Calculated properties

When Re2WTiTe8 in Pm is calculated with PBE+D3(BJ), the ΔE_f is -0.18 eV/atom.

We ran PBE on Fe10YGe2 in Immm and found that its magnetic moment per atom is 1.62 Bohr magnetons per atom.

We ran MACE-MPA-0 (machine-learned potential) on ordered NbSe0.5S0.5 in P-6m2 and found that its bulk modulus is 185 GPa.

When Cd5HgS6 in P3m1 (on the lattice of Cd5HgSe6) is calculated with PBEsol, the lowest q = 0 optical phonon frequency ν_opt (minus sign if imaginary) is 24.20 1/cm.